Computed values

A Ga atom (neighbours O at 1.85, 1.86 and 1.97 Å; H at 1.55 Å; nearest metal Ga at 2.99 Å; 1.55 Å from the defect) at interstitial H (charge -1; as H on metal; nearest metals Ga at 1.6 Å, Zn at 2.9 Å, Ga at 3.2 Å, In at 3.2 Å and Ga at 3.3 Å) in amorphous InGaZnO4 (a-InGaZnO4) was studied in HSE06 on r2SCAN geometries (remark: such values missed their lab check; a learned potential made the glass; usually not the lowest form at this charge), where its quadrupole coupling C_Q of ⁷¹Ga equals 37.5 MHz and its field-gradient asymmetry η equals 0.43.